At the GFN1-xTB (tight binding) level, wurtzite aluminum arsenide (space group P63mc) (+1.5% uniaxial strain along [1-100], other dimensions held) shows an energy relative to the unstrained cell of 1.600 meV/atom and a uniaxial stress, positive in tension of 1.562 GPa.
According to bond-order (force field), hexagonal cadmium selenide (+1.5% shear strain between [11-20] and [1-100]) has an energy relative to the unstrained cell of 0.388 meV/atom and a shear stress of 0.290 GPa.
At the GGA-PBE level, La3NbO7 (space group Cmcm) (-4.5% uniaxial strain along [100]) shows an energy relative to the unstrained cell of 15.94 meV/atom and a uniaxial stress, positive in tension of -7.115 GPa.
According to PET-OMat-S (machine-learned potential), Y2PdInSn4 (space group P4/mmm) (-3% uniaxial strain along [110]) has an energy relative to the unstrained cell of 5.467 meV/atom and a uniaxial stress, positive in tension of -2.511 GPa.
At the PBE+D3(BJ) level, Sn3SSe5 (space group P3m1) (-2% biaxial strain in the (0001) plane) shows an energy relative to the unstrained cell of 7.871 meV/atom and a mean in-plane stress, positive in tension of -2.584 GPa.
According to GGA-PBE, CdHgZn2S4 (space group P3m1) (-2% biaxial strain in the (0001) plane) has an energy relative to the unstrained cell of 6.287 meV/atom and a mean in-plane stress, positive in tension of -2.110 GPa.
According to MACE-MPA-0 (machine-learned potential), K2W3O9 (space group P-3m1) (-1.5% uniaxial strain along [11-20]) has an energy relative to the unstrained cell of 1.839 meV/atom and a uniaxial stress, positive in tension of -2.930 GPa.
At the EAM (force field) level, CsCl-type MgPd (+2% uniaxial strain along [001]) shows an energy relative to the unstrained cell of -0.351 meV/atom and a uniaxial stress, positive in tension of -0.324 GPa.
According to SevenNet-0+D3(BJ) (machine-learned potential), KBiSn2O6 (space group Amm2) (+1% uniaxial strain along [010]) has an energy relative to the unstrained cell of 0.770 meV/atom and a uniaxial stress, positive in tension of 1.778 GPa.
According to vdW-DF, MnSe (space group R-3m) (+2% biaxial strain in the (0001) plane, other dimensions held) (remark: doubtful: it includes the strain energy of another functional's geometry) has an energy relative to the unstrained cell of -16.78 meV/atom.
According to EAM (force field), PdNi9Al2 (space group P4/mmm) (-1% biaxial strain in the (001) plane) has an energy relative to the unstrained cell of 1.058 meV/atom and a mean in-plane stress, positive in tension of -1.460 GPa.
According to MACE-MPA-0+D3(BJ) (machine-learned potential), Bi3SbTe6 (space group Pm) (+4.5% biaxial strain in the (001) plane) has an energy relative to the unstrained cell of 19.74 meV/atom and a mean in-plane stress, positive in tension of 1.992 GPa.